Within RPBE, hydrogen diffusion along the (112̄4)[11̄00] symmetric tilt grain boundary in hexagonal close-packed ruthenium (remark: the same calculation in r2SCAN missed its lab check) is found to have an energy of the substitutional H above the most stable state of H there of 1.27 eV and an energy of the interstitial H above the most stable state of H there of 0.00 eV.